Within MS0, BaMgGaSn2 (100) (I-4m2, tetragonal) (film 4.7 angstroms in thickness) is found to have a work function of 3.20 eV. Within r2SCAN meta-GGA, the (010) surface of SrZn2Sn2 (P21/m) (9.0 Å film) is found to have a work function of 3.85 eV.